{"formula": "wurtzite-structure Al₀.₇₅Sc₀.₂₅N with 8.33% of its cation sites occupied by Ga", "case": "(0001) film at -1% biaxial strain, one quasi-random Al32Sc12Ga4N48 cell", "xc": "DFT-PBEsol", "remark": "not checked against measurements", "lattice constant a [Å]": 3.197, "lattice constant c [Å]": 5.074}
{"formula": "dhcp lanthanum metal", "xc": "RPBE", "remark": "the structure isn't fully relaxed; the lattice has imaginary phonons at 295 K in one or more functionals", "lattice constant a [Å]": 3.834, "lattice constant c [Å]": 12.316, "experiment": "a = 3.77, c = 12.131 Å (hexagonal, ABAC stacking, 293 K)"}